DFT results

With transition-state theory on HSE06-D3(BJ)//r²SCAN+rVV10, we obtain for the reaction O-[C3H9Si]* + Ru(EtCp)(NC4H4) → O-Ru(NC4H4)* + [C3H9Si]EtCp (Ru(EtCp)(NC4H4) = (ethylcyclopentadienyl)(pyrrolyl)ruthenium) at a full inhibitor layer of (dimethylamino)trimethylsilane (bound by SiMe3(NMe2) + H* → SiC3H9* + C2H7N; 2.8 per nm²), less one molecule per cell, on a-SiO2 slab with 4.1 surface OH per nm² (lateral cell area 1.45 nm², under 10 Pa of gas) (remark: not checked against measurements; a higher saddle may lie on the way; from a constrained structure, not a true saddle; one patch of a glass that a learned potential made; the slab has a lower form; with estimated vibrations) a log10 of the rate constant from the adsorbed state in s⁻¹ at 250 °C of -27.9. Calculations on the reaction Ru(acac)2(CO)2 → Ru(acac)2(CO)* + CO* (Ru(acac)2(CO)2 = bis(acetylacetonato)dicarbonylruthenium) at a full inhibitor layer of bis(dimethylamino)dimethylsilane (bound by SiMe2(NMe2)2 → SiC6H17N2* + ½ H2; 1.9 per nm²), less one molecule per cell, on clean Ru(0001) (lateral cell area: 1.57 nm²) with rev-vdW-DF2//r²SCAN+rVV10 (remark: not checked against measurements) yield a saddle-point energy relative to the isolated reactants of -1.93 eV, an activation barrier relative to the adsorbed state of 0.11 eV, a ΔE_TS, inhibited minus uninhibited surface, each at its best site of 1.06 eV and a ΔE_rxn (separated reactants → adsorbed products) of -2.52 eV. Calculations on HfCl4 adsorbed on a full inhibitor layer of benzoic acid (bound by PhCOOH + OH* → C7H5O2* + H2O; 5.0 per nm²) on a-HfO2 slab with 6.7 surface OH per nm² (lateral cell area: 1.19 nm²) with ωB97M-V//r²SCAN+rVV10 (remark: not checked against measurements; one patch of a glass that a learned potential made) yield an energy of molecular adsorption, with negative values meaning bound of -0.49 eV. Calculations on the reaction F* + HfCp(NMe2)3 → NMe2* + Hf(C5H5)F(NMe2)2 (HfCp(NMe2)3 = (cyclopentadienyl)tris(dimethylamido)hafnium) on TiN(111) surface with 1 ML of F at the lattice positions of the next N layer (lateral cell area: 0.93 nm²) with RPBE//r²SCAN+rVV10 (remark: r2SCAN+rVV10 missed its lab check on barriers; a lower path may exist; a structure isn't fully relaxed; crowded by its periodic images) yield an activation barrier relative to the adsorbed state of 3.91 eV and a saddle-point energy relative to the isolated reactants of 4.43 eV. Calculations on MoO2Cl2 adsorbed on tungsten (110) surface with an ordered (2×1) oxygen adlayer in three-fold hollows at half-monolayer coverage (lateral cell area 1.13 nm², under 10 Pa of gas) with transition-state theory on r²SCAN+rVV10 (remark: not checked against measurements; a bond of the adsorbed molecule is much longer than in the gas) yield a log10(θ) at adsorption-desorption equilibrium for the intact molecule, 250 °C, reactions ignored of 0.0. Calculations on methoxo(methyl)bis(methylcyclopentadienyl)hafnium adsorbed on Si(110) covered by a monolayer of hydrogen (one atom bound to each uppermost Si) (lateral cell area: 1.25 nm²) with r²SCAN+rVV10 yield a nearest-neighbor distance from the molecule's H to surface Si of 3.06 angstrom. Calculations on the reaction C8H17S* + H2 → OctSH + H* at a full inhibitor layer of 1-octanethiol (bound by OctSH → C8H17S* + ½ H2; 5.9 per nm²) on clean Mo(110) (lateral cell area: 1.54 nm²) with RPBE//r²SCAN+rVV10 (remark: r2SCAN+rVV10 missed its lab check on layers' densities and losses) yield a ΔE_rxn (separated reactants → adsorbed products) of 0.54 eV, a reaction energy from the separated reactants to the separated products of -0.82 eV and an E_des of the gaseous product of -1.37 eV. Calculations on the reaction O-H* + MoCl5 → O-MoCl4* + HCl at a full inhibitor layer of aniline (bound by aniline + OH* → C6H6N* + H2O; 3.3 per nm²) on hydroxylated hexagonal La2O3(0001) (10.0 OH/nm²) (lateral cell area: 1.20 nm²) with optB88-vdW//r²SCAN+rVV10 (remark: not checked against measurements; a surface atom is drawn up, over an unknown barrier; from a constrained structure, not a true saddle; the reference layer relaxed to a lower form; the slab has a lower form; the surface has many forms, and lower ones may exist; the true top may be higher) yield a saddle-point energy relative to the isolated reactants of 0.13 eV and a ΔE_TS, inhibited minus uninhibited surface, each at its best site of 3.61 eV. Calculations on a full inhibitor layer of isopropanol (bound by iPrOH → C3H7O* + ½ H2) on bare Cu(111) (1.48 nm² cell, 3.4 molecules per nm²) with r²SCAN+rVV10 yield a widest pinhole diameter upon removal of the most weakly adsorbed molecule of 3.7 angstrom, a fraction of the surface shadowed by the molecules' van der Waals spheres of 0.80, a maximum pinhole diameter of 2.2 angstrom and an average elevation of the molecules' outermost atoms above the surface of 4.3 angstrom. Calculations on the reaction N-H* + Hf(NMe2)4 → N-Hf(NMe2)3* + HNMe2 (Hf(NMe2)4 = tetrakis(dimethylamido)hafnium) at a full inhibitor layer of (dimethylamino)trimethylsilane (bound by SiMe3(NMe2) + H* → SiC3H9* + C2H7N; 2.5 per nm²), less one molecule per cell, on amorphous Si2N2O with 1.7 NH2, 3.4 OH and 3.4 NH per nm² (1.18 nm² cell, gas at 10 Pa) with transition-state theory on optB88-vdW//r²SCAN+rVV10 (remark: not checked against measurements; its edge-sharing tetrahedra may be unusually reactive; one patch of a glass that a learned potential made; the slab has a lower form; with estimated vibrations) yield a log10 of the rate constant from the adsorbed state in s⁻¹ at 250 °C of -8.6. With HSE06-D3(BJ)//r²SCAN+rVV10, we obtain for bis(hexafluoroacetylacetonato)copper adsorbed on a-Si3N4 surface bearing 4.3 NH2 groups and 4.3 NH groups per nm² (lateral cell area: 2.33 nm²) (remark: not checked against measurements; a lower, reacted state exists; one patch of a glass that a learned potential made; the slab has a lower form) an energy of molecular adsorption, with negative values meaning bound of -1.62 eV. Calculations on (2,4-dimethylpentadienyl)(ethylcyclopentadienyl)ruthenium adsorbed on bare cubic TaN(100), distorted (lateral cell area 1.54 nm², under 10 Pa of gas) with transition-state theory on rev-vdW-DF2//r²SCAN+rVV10 (remark: not checked against measurements; crowded by its periodic images; its electronic state is in doubt; the adsorbed molecule has a nearly broken bond; the ideal slab's distortion is peculiar to this cell) yield a log10(θ) at adsorption-desorption equilibrium for the intact molecule, 250 °C, reactions ignored of 0.0.